1. AgCuHgSnTe4 (I-4), neutral Sn vacancy, 32-atom cell: r2SCAN+rVV10 (remark: doubtful: the moment doesn't fit the electron count, so bands are partly filled on this k-mesh) calculated gap between the highest occupied and lowest unoccupied levels 0.000 eV
2. Si6CGe5 (C222), aluminum at the silicon position (Al(Si)) (next to 1 C), 1 in 12: HSE06 calculated gap between the highest occupied and lowest unoccupied levels 0.000 eV
3. Hg2Cd4S3Te3 (P1), neutral antisite tellurium on the cadmium sublattice (Te(Cd)) (site 2 of 4), 24-atom cell: PBEsol+D3(BJ) calculated gap between the highest occupied and lowest unoccupied levels 0.000 eV
4. Ga4In2P3As3 (P1), neutral missing gallium atom (v(Ga)) (next to 1 As and 3 P), 24-atom cell: r2SCAN calculated gap between the highest occupied and lowest unoccupied levels 0.000 eV
5. Ga3In4As7 (P1): LDA calculated gap between the highest occupied and lowest unoccupied levels 0.000 eV
6. CdAt3 (C2), neutral missing astatine atom (v(At)) (site 3 of 4), 32-atom cell: DD-r2SCANH calculated gap between the highest occupied and lowest unoccupied levels 1.610 eV, total magnetization of the cell 1 μ_B, largest on-site spin moment 0.118 μ_B
7. CaO (P6_3/mmc), phosphorus at the oxygen position (P(O)), 1 in 16: r2SCAN50 calculated gap between the highest occupied and lowest unoccupied levels 4.437 eV, total magnetization of the cell 1 μ_B, largest on-site spin moment 0.371 μ_B
8. Nb2TaK3O9 (Pm), nitrogen at the oxygen position (N(O)) (site 3 of 9), 1 in 18: PBEsol calculated gap between the highest occupied and lowest unoccupied levels 0.000 eV
9. TiIrCoSi (F-43m), Mg substituting for Ti, 25% Mg: WC (remark: not the ground state) calculated gap between the highest occupied and lowest unoccupied levels 0.000 eV
10. low cristobalite (SiO2), iron at the silicon position (Fe(Si)), 12.5% Fe: HSE06 calculated gap between the highest occupied and lowest unoccupied levels 2.345 eV, total magnetization of the cell 4 μ_B, largest on-site spin moment 3.230 μ_B
11. K2P3 (Fmmm), neutral missing phosphorus atom (v(P)) (4-fold site), 30-atom cell: r2SCAN+D3(BJ)-ATM calculated gap between the highest occupied and lowest unoccupied levels 0.364 eV
12. Ga5As3Sb2 (Cm), germanium at the antimony position (Ge(Sb)), 1 in 6: LDA calculated gap between the highest occupied and lowest unoccupied levels 0.000 eV
13. BiGaZn (F-43m), neutral missing zinc atom (v(Zn)), 24-atom cell: HSE06 calculated gap between the highest occupied and lowest unoccupied levels 0.000 eV
14. SnLa2SrO6 (R3), cerium at the lanthanum position (Ce(La)) (site 2 of 2), 1 in 8: RS-DDH calculated gap between the highest occupied and lowest unoccupied levels 3.378 eV, total magnetization of the cell 1 μ_B, largest on-site spin moment 0.976 μ_B
15. Sn4Ge4BSi15 (Cm): r2SCAN+SOC calculated gap between the highest occupied and lowest unoccupied levels 0.000 eV
16. stannite SnZnAg2S4, mercury at the silver position (Hg(Ag)), 1 in 8: LDA calculated gap between the highest occupied and lowest unoccupied levels 0.000 eV
17. FeFr3F6 (Fm-3m): PBEsol calculated gap between the highest occupied and lowest unoccupied levels 1.401 eV
18. Ga4PAs2Sb (Amm2): r2SCAN calculated gap between the highest occupied and lowest unoccupied levels 0.175 eV
19. CoNa2F2Cl2 (C2/m): sX-LDA calculated gap between the highest occupied and lowest unoccupied levels 5.717 eV, largest on-site spin moment 2.816 μ_B
20. GaBP2 (Pmc2_1): PBEsol calculated gap between the highest occupied and lowest unoccupied levels 0.106 eV
21. Al3N2P (Cm), neutral missing nitrogen atom (v(N)) (site 4 of 4), 36-atom cell: PBEsol (remark: doubtful: the moment doesn't fit the electron count, so bands are partly filled on this k-mesh) calculated gap between the highest occupied and lowest unoccupied levels 0.000 eV
22. Cd3O2S (Cc): PBEsol calculated gap between the highest occupied and lowest unoccupied levels 0.000 eV
23. pyrite-type FeF2: LDA calculated gap between the highest occupied and lowest unoccupied levels 0.000 eV
24. Ca4ZnSn2 (R-3m), neutral Sn-on-Zn antisite, 28-atom cell: r2SCAN calculated gap between the highest occupied and lowest unoccupied levels 0.000 eV